Calculated properties

| formula | space group | system | method | result |
|---|---|---|---|---|
| Cd4Sn2S3Te3 | P3m1 | - | DFT-PBEsol | formation energy -0.35 eV per atom |
| MoAlF6 | Fm-3m | - | DFT (LDA) | calculated band gap 1.44 eV |
| Zr2Si3C2Ge3 | R3m | - | PET-MAD-S 1.6 (machine-learned potential) | volume 18.2 Å³ per atom |
| C10H7F2NO3S | P-1 | - | HSE06+D3 | calculated smallest direct gap 4.227 eV |
| KRhSe2 | R-3m | +2% axial strain along [0001] at fixed cross-section | mBJ | hole mass (harmonic mean over directions) 1.500 m_e |
| Sc2Ir3PdSi4 | P-4m2 | - | DFT (r2SCAN) | formation energy -0.98 eV per atom |
| ZrSeTe | P3m1 | - | DFT (LDA) | density of states within about 0.2 eV of the Fermi level 0.240 states/eV per atom |
| Ag2Se3 | Immm | - | DFT (LDA) | density of states within about 0.2 eV of the Fermi level 0.378 states/eV per atom |